Computed values

LAK with a full core hole on r2SCAN geometries gives an O atom (neighbours Zn at 1.98 Å (which has 4 O), In at 2.09 Å (5 O), In at 2.16 Å (5 O), In at 2.16 Å (5 O)) in a-InGaZnO4 (pristine structure from quench run 1, 1 eV line broadening, absolute energy scale set by the measured peak of ZnO) (remark: not checked against measurements; a learned potential made the glass) an O K-edge absorption intensity at the top of peak 1 of 5 (as a cross section) of 0.94 Mb, an O K-edge XAS intensity at the top of peak 2 of 5 (as a cross section) of 0.89 Mb, an O K-edge XANES peak cross-section (peak 3 of 5) of 0.67 Mb, a σ_abs at the 4th of 5 O K-edge maxima of 0.53 Mb and a σ_abs at the 5th of 5 O K-edge maxima of 0.41 Mb.